{"compound": "MgGeN2", "space_group": "R-3m", "method": "GLLB-SC", "electron band mass [m_e]": 0.46}
{"compound": "HfZr5Ti4Si6", "space_group": "Amm2", "method": "r²SCAN", "electronic density of states near the Fermi level (within about 0.4 eV) [states/eV per atom]": 0.539}